First-principles data

## CuPt-ordered In0.5Ga0.5P, under uniaxial strain of +1% in the [0001] direction
WC results
orientationally averaged effective hole mass (harmonic average): 0.150 m₀

## Li8SrCdB4O12 [P2/m]
DFT (PBE) results
remark: doubtful
orientationally averaged effective hole mass (harmonic average): 7.016 m₀

## GaAl2N2P [P21], +2% uniaxial strain along [100]
GLLB-SC results
remark: doubtful
orientationally averaged effective hole mass (harmonic average): 0.573 m₀

## Sn2GeSi3N8 [Pm], -3% biaxial strain in the (001) plane
DFT (PBEsol) results
remark: doubtful
orientationally averaged effective hole mass (harmonic average): 2.151 m₀